HSE06 gives HfZrSiGeO8 (I-4m2) (remark: doubtful: it includes the strain energy of another functional's geometry) a formation energy referenced to the I-4m2 phases of HfZrGe2O8 and HfZrSi2O8 of 5.542 meV per atom.